DFT results

r²SCAN+rVV10 run on AgCd2GaSe4 (space group Cm) finished: me* (DOS) = 0.080 m0, conduction band effective density of states Nc at 300 K = 5.7e+17 per cm³, ΔE to next CB = 1.31 eV, mh* = 0.50 m0, valence band DOS mass = 1.3 m0, valence band effective density of states Nv at 300 K = 3.6e+19 per cm³
r²SCAN run on Sc3SnN (space group Cmmm) finished: bulk modulus B = 106 GPa
r²SCAN run on Sc2FeIrGa4 (space group Amm2) finished: average Sc Bader charge = 1.58 e, average Fe Bader charge = -0.43 e, average Ir Bader charge = -1.67 e, average Ga Bader charge = -0.26 e
r²SCAN run on CaAu4Zn2Al (space group R-3m) finished: ωp = 6.55 eV, rms electron group velocity at EF = 9.88 ×10⁵ m/s, figure of merit ρ0λ = 11.9 ×10⁻¹⁶ Ω m², lowest plasma frequency ωp = 5.14 eV, ωp,max = 7.15 eV, ρλ product along the best axis = 10.2 ×10⁻¹⁶ Ω m²
r²SCAN+rVV10 run on IrBi2 (space group P2_1/c) finished: elastic modulus c44 = 53.7 GPa, elastic modulus c55 = 48.8 GPa, elastic modulus c66 = 74.5 GPa, elastic modulus c15 = 4.7 GPa, elastic modulus c25 = -16.3 GPa, elastic modulus c35 = -19.2 GPa
r²SCAN run on Ti2O(PO4)2 (space group P-1) finished: elastic modulus c24 = 10.4 GPa, elastic modulus c25 = -5.4 GPa, elastic modulus c26 = -21.0 GPa, elastic modulus c34 = 9.4 GPa, elastic modulus c35 = -37.3 GPa, elastic modulus c36 = -8.6 GPa
r²SCAN run on Sc10As3Se3 (space group P-62m) finished: density of states at the Fermi energy = 0.47 per eV per atom
r²SCAN run on TaW (space group Fd-3m) finished: absorptive part of the interband relative permittivity at 0.5 eV = 44, absorptive part of the interband relative permittivity at 0.75 eV = 19, absorptive part of the interband relative permittivity at 1 eV = 11, absorptive part of the interband relative permittivity at 1.25 eV = 15, absorptive part of the interband relative permittivity at 1.5 eV = 20, absorptive part of the interband relative permittivity at 2 eV = 21
r²SCAN run on PdAl3 (space group P21/m) finished: hyperbolic window width = 0.00 eV, mean imaginary dielectric constant ε₂ due to interband transitions at wavelengths of 800 to 2500 nm = 53
r²SCAN run on ordered Zr0.5Ti0.5 (space group Pmma) finished: volume-normalized absorption cross section of a small nanosphere in water (400–700 nm) = 12 μm²/μm³, volume-normalized absorption cross section of a small nanosphere in water (700–1350 nm) = 3.9 μm²/μm³
HSE run on Nb4H3Se2S6 (space group P-6m2) finished: calculated energy gap = 0.2 eV
r²SCAN run on C15 LuCo2 finished: ε1 at 633 nm = -0.51, imaginary part of the relative permittivity at 633 nm = 24
r²SCAN+rVV10 run on C12H8O4N2 (space group P-1) finished: N 2p orbital occupancy per atom = 3.6, nitrogen 2p band centre (filled states only, valence band top at zero) = -3.07 eV
r²SCAN run on hafnium diphosphide (HfP2) (space group Pnma) finished: reflectance (λ = 450 nm) = 50 %, reflectance (λ = 550 nm) = 47 %, reflectance (λ = 633 nm) = 47 %, reflectance (λ = 650 nm) = 48 %
r²SCAN run on Ca5Rh2Au (space group I4/mcm) finished: free-carrier plasma energy without interband screening = 2.32 eV, minimum unscreened ħω_p over polarizations = 2.25 eV, lowest plasmon frequency = 9.06 eV, plasmonic figure of merit −ε′/ε″ at 633 nm = 0.23, total solar absorptance of an opaque surface = 43 %, fraction of daylight transmitted by a 10-nm-thick film = 33 %
r²SCAN+rVV10 run on C26H18Br2N2Ni (space group P-1) finished: cell volume per atom = 11 Å³ per atom